First-principles data

We ran r2SCAN on a (010)-oriented CsLiCdO₂ surface (No. 2) (11.2 Å slab) and found that its VBM depth below vacuum is 3.75 eV.
We ran vdW-DF2 on NbW₂Mo₈ (No. 12) and found that its DOS near EF (about ±0.4 eV) is 0.599 states/eV per atom.
We ran PET-MAD-S 1.6 (machine-learned potential) on a tantalum atom occupying a platinum lattice site (site 1 of 3) in platinum(II) sulfide (PtS) (No. 84) (on 1 of 16 sublattice sites) and found that its ΔE_sub is -0.50 eV.
When a neutral Ba interstitial in BaTl2Cr2O8 (R-3m) (26-atom cell) is calculated with r2SCAN+rVV10, the net spin magnetic moment per cell is 2 μB and the maximum site-projected spin moment is 0.800 μB.